Calculated properties

Pb2CdSe2Te (P-3m1), neutral Pb vacancy, 24-atom cell, from the pure elements
functional: PET-OMat-S (machine-learned potential)
formation energy: 1.78 eV